| Compound | Symmetry | Functional | Result |
|---|---|---|---|
| Ti6MoGa | P-6m2 | r²SCAN | quadrupole coupling size (Ga) 7.28 MHz; highest NQR line (Ga) 3.64 MHz |
| TiB | Pnma | r²SCAN | quadrupole coupling size (B) 0.170 MHz; highest NQR line (B) 0.091 MHz |